Calculated properties

compound & symmetry & case & method & remark & result \\
\hline
germanium disulfide & #137 & - & TPSS & - & median optical excitation energy 5.970 eV \\
Ta2NbVO10 & #115 & - & HSE06 & - & median optical excitation energy 8.147 eV; energy relative to the composition-weighted average of TaVO5 and TaNbO5 in their P4/n forms 12.46 meV per atom \\
antifluorite magnesium silicide & - & - & MS-PBEl & - & median optical excitation energy 3.144 eV \\
Cs2Sr4BiSbO10 & #12 & - & GW (G0W0@r2SCAN) & - & median optical excitation energy 10.91 eV \\
ST12 silicon & - & - & PBEsol & - & median optical excitation energy 2.730 eV \\
Sr4PbO6 & #167 & - & PBEsol & - & median optical excitation energy 7.278 eV \\
Sn4MgZnO6 & Pm & - & AK13 & - & median optical excitation energy 5.039 eV \\
In2Ga2Te5S & Cm & - & HSE06+D3(BJ) & - & median optical excitation energy 4.271 eV \\
YInCu2Sn2S6 & #5 & - & r2SCAN & - & median optical excitation energy 4.161 eV; energy relative to the composition-weighted average of YCuSnS3 and InCuSnS3 in their Ama2 forms 3.232 meV per atom \\
SrSnF6 & #166 & - & PBEsol & - & median optical excitation energy 12.46 eV \\
SrCuCl4 & #140 & - & vdW-DF2 & doubtful: so small a gap may close between the k-points & median optical excitation energy 7.579 eV \\
FeIn3 & P42/mnm & - & r2SCAN & - & median optical excitation energy 2.342 eV \\
strontium stannate & #74 & Ba_Sr, x_Ba = 12.5% & SG4 & - & median optical excitation energy 8.245 eV \\
Na6AsPS8 & #6 & - & HSE06 & - & median optical excitation energy 8.284 eV; energy relative to the composition-weighted average of Na3AsS4 and Na3PS4 in their Pmn21 forms 0.363 meV per atom \\
GaAl2N3 & Cc & - & HSE06 & - & median optical excitation energy 9.776 eV \\
Ba2SnTeS6 & #31 & - & HSEsol & doubtful: the result may have an error that comes from the set-up or the analysis & median optical excitation energy 4.505 eV \\
Sr2InGa3S8 & #16 & - & DD-r2SCANH & - & median optical excitation energy 7.986 eV \\
Sn4SeS3 & #8 & - & r2SCAN+rVV10 & - & median optical excitation energy 3.065 eV; energy relative to the composition-weighted average of SnSe and SnS in their Cmcm forms 1.065 meV per atom \\
Bi4SnSiO10 & #8 & - & HSE06 & - & median optical excitation energy 8.108 eV \\
YMoN3 & #15 & - & MN15-L & - & median optical excitation energy 5.483 eV \\
Ge3AsO4F3 & R3 & - & rev-vdW-DF2 & - & median optical excitation energy 6.926 eV \\
La2OSe2 & Cmcm & - & r2SCAN & - & median optical excitation energy 5.676 eV \\
CuAg3Zn2Zr2Se8 & #5 & - & MN15 & - & median optical excitation energy 6.585 eV \\
boron monoselenide & #166 & - & r2SCAN+D3(BJ) & - & median optical excitation energy 6.426 eV \\